Formula & Symmetry & Theory & Remark & Mixing enthalpy with respect to P2/m YSc$_5$N$_6$ and P2/m YAl$_5$N$_6$ [meV/atom] \\
\hline
Al$_3$Sc$_2$YN$_6$ & P2/m, no. 10 & PBEsol & doubtful: the cell and its end members may not have kept one structure & 156.0 \\